First-principles data

α-cristobalite SiO2(101) with a single-silanol density of 4.9 nm⁻², band of the Si-O stretch of OH bonded to Hf and Si (mixed with the motion of the slab's own bonds; one mode per cell) at the reacting site before the step Hf-O-H* + ZrCl4 → Hf-O-ZrCl3* + HCl (earlier: HfCl4 binds at O-H and loses Cl as HCl, then H2O replaces the grafted group's Cl with OH, releasing HCl (three times)), 1.6 nm² cell by rev-vdW-DF2 (remark: such values missed their lab check in r2SCAN+rVV10) -> harmonic wavenumber 835 cm-1
H–Si(111) (one Si–H bond per surface Si), band of the bend of SiH bonded to three Si (10 modes per cell) at the reacting site before the step Si-H* + SiMe3(NMe2) → Si-SiMe3* + HNMe2, 1.2 nm² cell by rev-vdW-DF2 -> harmonic wavenumber (intensity-weighted mean) 601 cm-1
amorphous Al2O3 surface with 7.2 OH groups per nm², band of the Al-O stretch of OH bonded to Al (mixed with the motion of the slab's own bonds; one mode per cell) at the reacting site before the step O-H* + SiMe3(NMe2) → O-SiMe3* + HNMe2, 1.1 nm² cell by rev-vdW-DF2 (remark: such values missed their lab check in r2SCAN+rVV10; one small patch, and a learned potential made the glass) -> harmonic wavenumber 795 cm-1
hydroxylated monoclinic HfO2(-111), with 2.3 terminal OH and 2.3 bridging OH per nm², band of the Hf-O stretch of OH bonded to two Hf (mixed with the skeletal bend at Hf bonded to three Cl and three O; one mode per cell) at the reacting site after the step O-H* + HfCl4 → O-HfCl3* + HCl, 1.3 nm² cell by rev-vdW-DF2 (remark: such values missed their lab check in r2SCAN+rVV10; the product may have lower forms; less sure, as it couples to atoms that were held) -> harmonic wavenumber 421 cm-1
4H-CSi (P63mc), C-Ga pair (C_i–Ga_Si), 4H polytype, charge +1, Cs symmetry, local vibrational mode: the only one, mainly a stretch of C-C by RPBE at r²SCAN's lattice -> harmonic wavenumber 1810 cm-1
β-N4Si3 (P63/m), B at the Si position, charge 0, Cs symmetry, local vibrational mode: the highest of 2, in a phonon gap by HSE06 at r²SCAN's lattice (remark: its lab check passed, but had no case like this) -> harmonic wavenumber (84-site cell, one k-point) 845 cm-1